First-principles data

Ti2Ni2GeSi [R3m] by r²SCAN (remark: without LO-TO splitting) => highest zone-center phonon 359 cm⁻¹